| crystal | symmetry | theory | remark | total energy with respect to the Pnc2-ordered phase [meV per atom] |
|---|---|---|---|---|
| MnZnF4 (manganese zinc fluoride) | P1 | r2SCANh | not the ground state; doubtful: it includes the strain energy of another functional's geometry | -0.033 |
| GaVSe4 | P21212 | PET-OMat-S (machine-learned potential) | - | 2.865 |